## NiAsO4 [I41md]
HISS results
largest single-site spin moment (m_max): 1.079 μB